Compound	Symmetry	System	Method	Remark	Result
RbCrSe2	R-3m	neutral Rb interstitial, 28-atom cell	r2SCAN meta-GGA	-	total magnetization of the cell 22 μ_B; maximum local spin moment 3.252 μ_B
Ge2SiC	R3m	-	GFN1-xTB (tight binding)	-	average DOS within approximately ±0.4 eV of the Fermi level 0.138 states/eV per atom
VPd	P4/nmm	-	MEAM (force field)	doubtful: it relaxed to a cell whose proportions differ from the given one's by over 8%	elastic modulus C44 76.19 GPa; Poisson's ratio from the Hill-averaged bulk and shear moduli 0.374
Zr2RhNi6	C2/m	-	r2SCAN meta-GGA	-	average volume per atom 13.2 A^3/atom